Simulation summary

non-crystalline Al₂O₃ with OH, rearranged, then with added HCl at an areal density of 3.6 nm⁻², recoil ejection of Cl from the surface, kick along the outward normal to the Cl atom, which has no covalent bonds to the surface and is outermost, 1.11 nm² cell at 0 K
functional: DFT (r2SCAN)
remark: a learned potential made the glass
Cl-H distance at its nearest contact with the surface (before the kick): 1.91 Å
Bader partial charge on the recoil chlorine atom before it is kicked: -0.72 e